Simulation summary

Rh$_2$FeTi (space group #225) / DFT (r2SCAN) / volume 13.9 Å^3/atom
ScZnO$_2$ (space group #166) / DFT (r2SCAN) / volume 12.2 Å^3/atom